Simulation summary

Q: What does DFT (r2SCAN) give for an O atom (bonded to 1 Ga and 2 Zn; 3.37 Å from the defect) at an O vacancy (charge 0; the missing O was bonded to 1 Ga and 2 Zn; nearest metals Ga at 1.5 Å, Zn at 1.5 Å, Zn at 1.8 Å, Ga at 3.1 Å and Zn at 3.2 Å) in a-Ga-Zn-O (cation ratio Ga:Zn = 1:5) (remark: such values missed their lab check; a learned potential made the glass)?
A: The C_Q(¹⁷O) is 4.75 MHz and the η (EFG) is 0.38.

Task: estimate the HSE06 on r2SCAN geometries result for an O atom (bonded to 2 Ga; 3.14 Å from the defect) at an O vacancy holding one H (charge -1; as H on metal; the missing O was bonded to 3 Ga; nearest metals Ga at 1.6 Å, Ga at 1.7 Å, Ga at 2.1 Å, Ga at 3.2 Å and Ga at 3.6 Å) in a-Ga-Zn-O (cation ratio Ga:Zn = 5:1) (remark: such values missed their lab check; a learned potential made the glass; metals trap two of the electrons).
Answer: C_Q(¹⁷O) 5.65 MHz